Q: What does r2SCAN give for Mo₃NbTa [C2/m, No. 12]?
A: The interband ε2 at 0.5 eV is 86, the interband ε2 at 0.75 eV is 47, the interband ε2 at 1 eV is 39, the interband ε2 at 1.25 eV is 37, the interband ε2 at 1.5 eV is 32 and the interband ε2 at 2 eV is 27.

Task: estimate the r2SCAN result for IrRhCa [Imma, No. 74].
Answer: interband ε2 at 0.5 eV 69, interband ε2 at 0.75 eV 47, interband ε2 at 1 eV 38, interband ε2 at 1.25 eV 54, interband ε2 at 1.5 eV 61 and interband ε2 at 2 eV 28

Task: estimate the r2SCAN result for Y₄AsSe₃ [Cmmm, No. 65].
Answer: interband ε2 at 3 eV 2.6 and interband ε2 at 5 eV 7.5

Q: What does r2SCAN give for GaZr₃P [Cmcm, No. 63]?
A: The interband ε2 at 0.5 eV is 64, the interband ε2 at 0.75 eV is 49, the interband ε2 at 1 eV is 32, the interband ε2 at 1.25 eV is 24, the interband ε2 at 1.5 eV is 20 and the interband ε2 at 2 eV is 16.

Q: What does r2SCAN give for Zr3CoAu [C2/m]?
A: The interband ε2 at 3 eV is 14 and the interband ε2 at 5 eV is 7.9.

Task: estimate the r2SCAN result for Pt₄Mg [I4/m, No. 87].
Answer: interband ε2 at 0.5 eV 76, interband ε2 at 0.75 eV 57, interband ε2 at 1 eV 42, interband ε2 at 1.25 eV 42, interband ε2 at 1.5 eV 43 and interband ε2 at 2 eV 34

Q: What does r2SCAN give for Al₆CuPdBa₂ [R3̄m, No. 166]?
A: The interband ε2 at 3 eV is 15 and the interband ε2 at 5 eV is 4.2.

Task: estimate the r2SCAN result for Sn₆PtSr₂ [Amm2, No. 38].
Answer: interband ε2 at 0.5 eV 38, interband ε2 at 0.75 eV 30, interband ε2 at 1 eV 29, interband ε2 at 1.25 eV 21, interband ε2 at 1.5 eV 18 and interband ε2 at 2 eV 16

Q: What does r2SCAN give for Rh4Zn2SnSi [P4/mmm]?
A: The interband ε2 at 3 eV is 11 and the interband ε2 at 5 eV is 6.0.

Q: What does r2SCAN give for Zn₃PdMg [P2₁/m, No. 11]?
A: The interband ε2 at 0.5 eV is 107, the interband ε2 at 0.75 eV is 87, the interband ε2 at 1 eV is 64, the interband ε2 at 1.25 eV is 43, the interband ε2 at 1.5 eV is 33 and the interband ε2 at 2 eV is 15.

Task: estimate the r2SCAN result for RhYSb [Pnma, No. 62].
Answer: interband ε2 at 3 eV 12 and interband ε2 at 5 eV 9.2

Q: What does r2SCAN give for RhPd2Al2 [Cmmm]?
A: The interband ε2 at 3 eV is 9.4 and the interband ε2 at 5 eV is 6.7.

Task: estimate the r2SCAN result for Zn₄Sr₂Ba [Immm, No. 71].
Answer: interband ε2 at 0.5 eV 68, interband ε2 at 0.75 eV 60, interband ε2 at 1 eV 35, interband ε2 at 1.25 eV 22, interband ε2 at 1.5 eV 17 and interband ε2 at 2 eV 7.6

Task: estimate the r2SCAN result for ZrSc₂YN₄ [P2/m, No. 10].
Answer: interband ε2 at 0.5 eV 0.28, interband ε2 at 0.75 eV 0.12, interband ε2 at 1 eV 2.5, interband ε2 at 1.25 eV 0.67, interband ε2 at 1.5 eV 0.30 and interband ε2 at 2 eV 0.13

Q: What does r2SCAN give for W₃V₂Ti₂ [R3̄m, No. 166]?
A: The interband ε2 at 0.5 eV is 89, the interband ε2 at 0.75 eV is 59, the interband ε2 at 1 eV is 43, the interband ε2 at 1.25 eV is 30, the interband ε2 at 1.5 eV is 25 and the interband ε2 at 2 eV is 20.

Task: estimate the r2SCAN result for Al₂PtPdSc₂Li₂ [P4̄m2, No. 115].
Answer: interband ε2 at 0.5 eV 19, interband ε2 at 0.75 eV 5.8, interband ε2 at 1 eV 3.2, interband ε2 at 1.25 eV 2.4, interband ε2 at 1.5 eV 2.0 and interband ε2 at 2 eV 19